DFT results

## CsCd4As3 (P4/mmm), (102) surface, ending in Cd over Cd and As, from the bulk band edges
HSE06 results
ionization potential: 4.08 eV